Q: What does HSE give for an Ir dopant on a Ti site in rutile TiO2 [P4_2/mnm] (charge +2, spin 3/2, about D2h symmetry, nucleus: Ti with 6 O at 1.86 to 2.06 Å, 3.06 Å from the atom with the most spin, mean of 2 alike) (remark: hardly checked against measurements for such a metal)?
A: The isotropic ⁴⁷Ti hyperfine coupling a is -3.58 MHz and the axial ⁴⁷Ti hyperfine coupling b (A∥ = a + 2b) is -0.66 MHz.

Q: What does harmonic transition-state theory on optB88-vdW//rev-vdW-DF2 give for the reaction Si2H6* → SiH3SiH2* + H* on Rh(211) precovered with 5.6 Cl per nm² (1.07 nm² cell) (remark: the same calculation in rev-vdW-DF2 missed its lab check on clean surfaces' barriers; an adsorbed state may be short-lived; only a state on top of the layer, and a chemisorbed one may have been missed; it may split as it lands; the saddle has no imaginary mode on a rigid slab; the saddle is mainly another motion than the bond's breaking)?
A: The log10 of the forward rate constant in s⁻¹ (200 °C) is 10.9, the log10 of the forward rate constant in s⁻¹ (300 °C) is 11.0 and the log10 of the forward rate constant in s⁻¹ (400 °C) is 11.1.

Task: estimate the RPBE at r²SCAN's lattice result for a B dopant on a Si site neighboring a P dopant on a Si site in beta-SiC (3C polytype, charge 0, Cs symmetry, local vibrational mode: the highest of 4, mostly of atoms other than the defect's P and B, in a phonon gap) (remark: its lab check passed, but had no case like this).
Answer: harmonic wavenumber 718 cm-1

Q: What does PBEsol on HSE06 geometries give for a Fe dopant on a Ga site neighboring a S dopant on an O site in monoclinic Ga2O3 (charge 0, spin 5/2, on the O site with 3 Ga at a mean 1.91 Å and the Ga site with 6 O at a mean 2.00 Å, about C1 symmetry, nucleus: O with 3 Ga at 1.86 to 2.10 Å and 1 Fe at 2.01 Å, 2.01 Å from the atom with the most spin)?
A: The isotropic ¹⁷O hyperfine coupling a is -8.65 MHz, the axial ¹⁷O hyperfine coupling b (A∥ = a + 2b) is -2.46 MHz, the quadrupole coupling eQVzz/h of ¹⁷O is -2.63 MHz and the net spin on the atom (in its Voronoi cell) is 0.113 electrons.

Task: estimate the HSE result for a Lu dopant on a Hf site neighboring a Nb dopant on a Hf site in monoclinic HfO2 [P2_1/c] (charge -1, spin 1/2, about C1 symmetry, nucleus: Hf with 7 O at 2.01 to 2.27 Å, 3.4 Å from the atom with the most spin) (remark: hardly checked against measurements for such a metal; the isotropic part lacks core polarization).
Answer: isotropic ¹⁷⁷Hf hyperfine coupling a 6.13 MHz and axial ¹⁷⁷Hf hyperfine coupling b (A∥ = a + 2b) 0.52 MHz

Task: estimate the r²SCAN result for a Li dopant on a Zn site neighboring a S dopant on an O site in ZnO (in its lowest form at each charge) (remark: not checked against measurements).
Answer: relaxation volume (charge +1, Fermi level at the valence band top) 10.9 Å³, relaxation volume (charge +1, Fermi level at the conduction band bottom) 12.6 Å³, slope of the formation energy with tensile biaxial strain in the (001) plane (charge +1, Fermi level at the valence band top) -141 meV/%, slope of the formation energy with tensile strain under uniaxial stress along [100] (charge +1, Fermi level at the valence band top, minimum over orientations) -44 meV/% and slope of the formation energy with tensile strain under uniaxial stress along [100] (charge +1, Fermi level at the valence band top, maximum over orientations) -33 meV/%

Task: estimate the r²SCAN+rVV10 with HSE06 band edges result for Ru at an interstitial site in stibnite Sb2S3 [Pnma] (remark: a lower state may be missing; less sure for a partly filled d or f shell; a charge may not be stable; an unsure finite-size correction).
Answer: transition level above valence band (+6/+4) 0.18 eV and transition level below conduction band (+6/+4) 1.65 eV

Q: What does r²SCAN give for an O atom (bonded to 3 In and 1 Ga; to 2 In and 1 Ga without the defect; 2.43 Å from the defect) at an O vacancy (charge +2; the missing O was bonded to 1 Ga and 3 Zn; nearest metals Ga at 1.8 Å, Zn at 2.0 Å, Zn at 2.3 Å, Zn at 2.5 Å and Ga at 2.9 Å) in amorphous InGaZnO_x (In/Ga/Zn molar ratio 1/1/4) (remark: such values missed their lab check; a learned potential made the glass)?
A: The quadrupole coupling C_Q of ¹⁷O is -4.53 MHz and the field-gradient asymmetry η is 0.62.